Calculations on ordered Sc0.625In0.375N (Pmm2, No. 25) (uniaxial strain ∥ [010]: +1.6%) with DFT (PBE) (remark: doubtful) yield a hole effective mass (harmonic mean over directions) of 0.610 m_e. Calculations on anti-Ruddlesden-Popper OSb2Sr4 (I4/mmm, No. 139) (shear strain of +4.5% between the [100] and [001] directions) with vdW-DF2 yield an energy difference ΔE with respect to the unstrained lattice of 4.945 meV/atom and a tangential stress of 1.101 GPa.